| crystal | space group | case | theory | remark | result |
|---|---|---|---|---|---|
| B4 ZnO | - | copper–gallium defect pair (CuZn–GaZn), minimum-energy configuration at every charge state | DD-r2SCAN | not checked against measurements | trap level Et − Ev (+/0) 2.97 eV; pressure derivative of the (+1/0) level position above the valence-band maximum 1 meV/GPa; pressure dependence of the (+1/0) level depth below EC, d(EC − ET)/dP 15 meV/GPa |
| cubic Y2O3 | Ia-3 | Hf on Y's site, on the Y site with 6 O neighbours at a mean 2.28 Å, net spin 1 μB at charge 0 and 0 μB at charge -1, in a metastable form at charge 0 | HSE06 | - | trap level Et − Ev (0/-) 5.33 eV; trap depth Ec − Et (0/-) 0.32 eV |
| zinc-blende InSb | F-43m | Br on Sb's site | HSE06 + a hydrogenic model with r2SCAN's band mass | an unsure finite-size correction; spin-orbit coupling matters here, and is left out; this method missed its lab check | trap level Et − Ev (2+/+) 0.36 eV; trap depth Ec − Et (2+/+) 0.00 eV; trap level Et − Ev (+/0) 0.36 eV; trap depth Ec − Et (+/0) 0.00 eV |
| Ti interstitial in hydrogenated amorphous silicon carbonitride (a-SiCN:H, 21 at.% H) | - | averaged over the lowest-energy site in each cell | r2SCAN+rVV10 on r2SCAN geometries | not checked against measurements; the glass is a bond-switching model; the guest binds to a flaw of the glass in some cells; inside a band | trap level Et − Ev (4+/2+) -0.65 eV |
| alpha-Al2O3 | - | carbon–zinc defect pair (CAl–ZnAl), minimum-energy configuration at every charge state | r2SCAN | not checked against measurements | trap level Et − Ev (0/-) 4.27 eV; pressure derivative of the (0/-1) level position above the valence-band maximum -8 meV/GPa; pressure dependence of the (0/-1) level depth below EC, d(EC − ET)/dP 58 meV/GPa |
| extra Mn atom in OSG (SiCOH) in which one quarter of the bridges are CH2 | - | averaged over the lowest-energy site in each cell | DD-PBE0 on r2SCAN geometries | not checked against measurements; the glass is a bond-switching model | trap level Et − Ev (2+/+) 3.99 eV; trap level Et − Ev (+/0) 4.37 eV |
| GaAlSb2 | P-4m2 | Cr on Al's site, an ordered alloy | r2SCAN+rVV10 with HSE06 band edges | spin-orbit coupling matters here, and is left out; less sure for a partly filled d or f shell; a charge may not be stable; this method missed its lab check | trap level Et − Ev (-/2-) 1.09 eV; trap depth Ec − Et (-/2-) 0.01 eV |
| an extra W atom in amorphous GeSe | - | mean over cells' lowest sites | DD-PBE0 on r2SCAN geometries | not checked against measurements; a learned potential made the glass | trap level Et − Ev (3+/+) 0.32 eV; trap level Et − Ev (+/0) 0.60 eV |
| luzonite Ga3AlAs4 | - | niobium replacing gallium (NbGa), atomically ordered alloy | HSE06 | less sure for a partly filled d or f shell | trap level Et − Ev (+/0) 0.41 eV; trap depth Ec − Et (+/0) 1.26 eV |
| HfZrO4 | P21 | Pt on Hf's site, an ordered alloy | HSE06 | spin-orbit coupling matters here, and is left out; less sure for a partly filled d or f shell; a charge may not be stable; the host's gap may be too narrow | trap level Et − Ev (0/-) 2.88 eV; trap depth Ec − Et (0/-) 2.85 eV; trap level Et − Ev (-/2-) 3.10 eV; trap depth Ec − Et (-/2-) 2.64 eV |
| Al4Sb3As | P-43m, #215 | manganese interstitial defect (Mn_i), atomically ordered alloy | HSE06 | a lower state may be missing; spin-orbit coupling matters here, and is left out; a less sure level; less sure for a partly filled d or f shell; this method missed its lab check | trap level Et − Ev (2+/+) 0.94 eV; trap depth Ec − Et (2+/+) 0.49 eV; trap level Et − Ev (+/0) 1.41 eV; trap depth Ec − Et (+/0) 0.01 eV |
| fluorite CaF2 | - | cadmium replacing calcium (CdCa) | r2SCAN with HSE06 band edges | the host's gap may be too narrow | trap level Et − Ev (0/2-) 7.83 eV; trap depth Ec − Et (0/2-) 1.62 eV |
| sinoite (Si2N2O) | - | carbon–nitrogen defect pair (CN–NO), minimum-energy configuration at every charge state | r2SCAN | its two charges lie on unlike sites or axes; not checked against measurements | trap level Et − Ev (0/-) 1.39 eV; pressure derivative of the (0/-1) level position above the valence-band maximum 59 meV/GPa; pressure dependence of the (0/-1) level depth below EC, d(EC − ET)/dP 8 meV/GPa |
| beta-Si3N4 | P63/m | vacancy of N next to interstitial H, on the N site with 3 Si neighbours at a mean 1.74 Å, net spin 0 μB at charge 0 and 1 μB at charge -1, in a metastable form at charge 0 | DD-r2SCAN | one charge is never the lowest (negative U) | trap level Et − Ev (0/-) 4.46 eV; trap depth Ec − Et (0/-) 2.49 eV |
| Cl substituting for Se in an isolated 2H-WSe2 monolayer biaxially compressed by 2% | - | - | r2SCAN+rVV10+SOC | such values missed their lab check | trap level Et − Ev (+/0) 0.93 eV; trap depth Ec − Et (+/0) 0.49 eV; defect level ε(+1/0) with respect to the vacuum level -4.09 eV; trap level Et − Ev (0/-) 1.40 eV; trap depth Ec − Et (0/-) 0.02 eV; defect level ε(0/-1) with respect to the vacuum level -3.63 eV |
| cubic BAs | F-43m | Cr on B's site, net spin 2 μB at charge +1 and 3 μB at charge 0 | r2SCAN | may be a broken-symmetry spin state; this method missed its lab check | trap level Et − Ev (+/0) 0.30 eV; trap depth Ec − Et (+/0) 1.08 eV |
| B-Nb2O5 | C2/c | Ir on Nb's site | DD-RSH-CAM | spin-orbit coupling matters here, and is left out; less sure for a partly filled d or f shell; a charge may not be stable | trap level Et − Ev (-/2-) 2.81 eV; trap depth Ec − Et (-/2-) 2.01 eV |
| MgZnO2 | Pmc21, #26 | aluminum replacing magnesium (AlMg), atomically ordered alloy | r2SCAN with HSE06 band edges + a hydrogenic model with r2SCAN's band mass | the host's gap may be too narrow; this method missed its lab check | trap level Et − Ev (+/0) 3.78 eV; trap depth Ec − Et (+/0) 0.08 eV |
| Ge4Se3S | P-1, #2 | lithium interstitial defect (Li_i), atomically ordered alloy | DD-RSH-CAM + a hydrogenic model with r2SCAN's band mass | a lower state may be missing; this method missed its lab check | trap level Et − Ev (+/0) 1.40 eV; trap depth Ec − Et (+/0) 0.01 eV |
| InAlP2 | P-4m2, #115 | chromium replacing aluminum (CrAl) | r2SCAN with HSE06 band edges | less sure for a partly filled d or f shell; a charge may not be stable; this method missed its lab check | trap level Et − Ev (-/2-) 2.18 eV; trap depth Ec − Et (-/2-) 0.09 eV |
| Si2CN4 | Aea2, #41 | chromium replacing carbon (CrC) | DD-RSH-CAM | less sure for a partly filled d or f shell; this method missed its lab check | trap level Et − Ev (-/2-) 5.97 eV; trap depth Ec − Et (-/2-) 1.48 eV |
| cristobalite-like GeSe2 | I-42d, #122 | cobalt replacing germanium (CoGe) | HSE06 | less sure for a partly filled d or f shell; the host's gap may be too narrow; this method missed its lab check | trap level Et − Ev (0/-) 0.51 eV; trap depth Ec − Et (0/-) 1.93 eV; trap level Et − Ev (-/2-) 1.09 eV; trap depth Ec − Et (-/2-) 1.36 eV |
| 3C-SiC | - | gold interstitial defect (Au_i) | r2SCAN with HSE06 band edges | a lower state may be missing; spin-orbit coupling matters here, and is left out; less sure for a partly filled d or f shell; the guest may have taken a host atom's site | trap level Et − Ev (2+/+) 0.80 eV; trap depth Ec − Et (2+/+) 1.43 eV |
| added Ag atom in a-Si2N2O | - | averaged over the lowest-energy site in each cell | r2SCAN | not checked against measurements; a learned potential made the glass; the guest binds to a flaw of the glass in some cells; a charge between them is left out, as it didn't stay on the guest | trap level Et − Ev (+/-) 2.09 eV |
| an adatom of Pd on free-standing monolayer 1T-ZrSe2 | - | - | dielectric-dependent range-separated hybrid r2SCAN | depends on the cell's size; the defect holds the carrier little better than the perfect sheet does; one charge is never the lowest in HSE06 (negative U); such values missed their lab check | trap level Et − Ev (+/0) -0.13 eV; trap depth Ec − Et (+/0) 1.95 eV; defect level ε(+1/0) with respect to the vacuum level -6.63 eV |
| polar orthorhombic HfO2 | Pca21, #29 | carbon replacing oxygen (CO), on O bonded to 4 Hf at 2.18 Å on average, magnetization 1 μB per cell at charge +3 and 0 μB per cell at charge +2 | HSE06 | it has rearranged away from the named sites | trap level Et − Ev (3+/2+) 2.92 eV; trap depth Ec − Et (3+/2+) 3.17 eV |
| anatase (TiO2) | - | magnesium replacing titanium (MgTi), net magnetization 1 μB (q = -1), 0 μB (q = -2) | HSE06 | one charge is never the lowest (negative U) | trap level Et − Ev (-/2-) 0.96 eV; trap depth Ec − Et (-/2-) 2.72 eV |
| Pb2ZrTiO6 | R3m, #160 | rhenium replacing zirconium (ReZr) | r2SCAN with HSE06 band edges | spin-orbit coupling matters here, and is left out; less sure for a partly filled d or f shell; a charge may not be stable; the host's gap is unsure | trap level Et − Ev (0/-) 3.23 eV; trap depth Ec − Et (0/-) 0.65 eV; trap level Et − Ev (-/2-) 3.25 eV; trap depth Ec − Et (-/2-) 0.63 eV; trap level Et − Ev (2-/3-) 3.33 eV; trap depth Ec − Et (2-/3-) 0.54 eV |
| diamond cubic Si | Fd-3m, #227 | antimony–silicon defect pair (Sb_Si–Si_i), N↑ − N↓ equivalent to 0 μB at q = +3 and 1 μB at q = +2, higher-lying local minimum at q = +2 | HSE06 | the pair isn't bound at some charges | trap level Et − Ev (3+/2+) 0.29 eV; trap depth Ec − Et (3+/2+) 0.84 eV |
| tetragonal BaTiO3 | - | selenium replacing oxygen (SeO), substitutional site 1b, coordination number 2 with Ti ligands, mean bond length at the site 2.05 Å | DD-RSH-CAM | the perfect host is probably unstable at 0 K | trap level Et − Ev (4+/2+) 1.79 eV; trap depth Ec − Et (4+/2+) 2.53 eV; trap level Et − Ev (2+/0) 2.04 eV; trap depth Ec − Et (2+/0) 2.28 eV |
| added Co atom in a-MgAl2O4 | - | averaged over the lowest-energy site in each cell | r2SCAN | not checked against measurements; a learned potential made the glass; inside a band | trap level Et − Ev (3+/2+) -0.14 eV |
| rock-salt MgO | - | iron replacing magnesium (FeMg), net magnetization 5 μB (q = +1), 4 μB (q = 0) | HISS | this method missed its lab check | trap level Et − Ev (+/0) 3.28 eV; trap depth Ec − Et (+/0) 4.53 eV |